[GGA-PBEsol] MgHf2C (space group R-3m), N substituting for C, 1 in 13: average DOS within approximately ±0.4 eV of the Fermi level = 0.466 states/eV per atom